Crystal	Space group	Method	Remark	Energy relative to the P-62m phase [meV per atom]
AgZn5	Cmmm	LAK	doubtful: it includes the strain energy of another functional's geometry	45.24